Computed values

## Au2TaNbS6 [Pmc21]
PBE results
volumetric mass density: 6.433 g/cc
mean nearest-neighbour distance: 2.388 angstrom
length of lattice vector a: 3.590 angstrom
lattice parameter b: 12.28 angstrom
cell length c: 10.08 angstrom
average Au-site bond length (4 nearest neighbors): 2.490 angstrom

## Al2PAs [P3m1], +3% uniaxial strain along [0001], other dimensions held
LDA results
static k value: 11

## gamma-silicon nitride
PBEsol results
lowest optical-branch frequency at the BZ center (negative for an imaginary mode): 309.9 cm^-1
relative permittivity ε_r (electronic contribution, averaged over directions): 5.305
isotropically averaged refractive index n(λ → ∞): 2.303
birefringence Δn (n_e − n_o): 0.000
expt.: Si3N4 (amorphous): electronic permittivity = 3.8, refractive index = 2 (at 1060 nm, 298 K)

## ordered Cd0.75Zn0.25S0.75Se0.25 [Pm], +2.25% uniaxial strain along [010]
LDA results
mean atomic volume: 23 Å³ per atom

## Au5CuSn6 [P-3m1], -1.6% biaxial strain in the (0001) plane
SevenNet-l3i5 (machine-learned potential) results
total energy per atom referenced to zero strain: 2.624 meV atom⁻¹
mean in-plane stress σ_∥ (positive = tensile): -1.102 GPa

## Ta3CP2 [R32]
PBE results
elastic tensor component C33: 432.7 GPa
elastic tensor component C44: 135.4 GPa

## Mn3Fe3GaSi [R3m], +1% uniaxial strain along [0001]
PBE results
remark: doubtful
magnetization M: 0.5 μB per atom

## SnGe3Se4 [Pm], +1.5% uniaxial strain along [010], other dimensions held
rev-vdW-DF2 results
total energy per atom referenced to zero strain: 1.200 meV atom⁻¹
σ_uniaxial (tensile > 0): 1.123 GPa

## CrNiSe2 [P-3m1], +0.8% uniaxial strain along [1-100]
HSEsol results
computed energy band gap: 0.0 eV

## ordered Hf0.5Zr0.25Ti0.25O2 [C222], +2.4% biaxial strain in the (001) plane
PBE results
remark: doubtful
harmonic mean of the directional hole effective masses: 2.026 mₑ

## LiNbO2 [P63/mmc], -2.4% uniaxial strain along [0001]
PBEsol results
harmonic mean of the directional hole effective masses: 0.585 mₑ
total energy per atom referenced to zero strain: 4.522 meV atom⁻¹
σ_uniaxial (tensile > 0): -6.221 GPa

## ordered YIn0.5Al0.5N2 [P3m1]
PBEsol results
elastic tensor component C33: 156.5 GPa
elastic tensor component C44: 40.26 GPa